Computed values

* AlTa₃N (Cmcm, #63): r2SCAN density of states at the Fermi level with spin-orbit coupling 0.42 per eV per atom, spin-orbit-corrected cohesive energy E_coh 6.88 eV per atom